DFT results

Ba1 I1 O2 Sc1 in No. 63
functional: r2SCAN+D3(BJ)
ΔEf: -3.08 eV per atom

Cu1 Se1 in No. 186
functional: PBE+D3(BJ)
ΔEf: -0.04 eV per atom
observed: Cu1 Se1 (P63/mmc): formation enthalpy = -39.5 kJ/mol (298 K)

C3 Ge1 Sn4 in No. 38
functional: PBEsol
ΔEf: 0.79 eV per atom

Al1 B1 Ga1 Sb3 in No. 20
functional: MACE-MPA-0 (machine-learned potential)
ΔEf: 0.09 eV per atom

Ca3 O7 Sb1 V1 in No. 107
functional: LDA
remark: doubtful: it includes the strain energy of another functional's geometry
ΔEf: -2.57 eV per atom

Al1 In1 N2 in No. 156
functional: r²SCAN
remark: doubtful: it includes the strain energy of another functional's geometry
ΔEf: -0.73 eV per atom

Al1 Ga1 N1 Sb1 in No. 25
functional: revPBE
remark: doubtful: it includes the strain energy of another functional's geometry
ΔEf: -0.13 eV per atom

NbW3S8 in Pm
functional: r2SCAN+D3(BJ)
ΔEf: -0.88 eV per atom

S3 Se1 Te2 Zn6 in No. 156
functional: LDA
ΔEf: -0.63 eV per atom

Hf1 O6 Pb2 V1 in No. 99
functional: PBE+U
ΔEf: -2.55 eV per atom

Ge1 Se2 Sn1 in No. 123
functional: LDA
ΔEf: -0.26 eV per atom

D019 Ti3Sn in P63/mmc
functional: rSCAN
remark: doubtful: it includes the strain energy of another functional's geometry
ΔEf: -0.31 eV per atom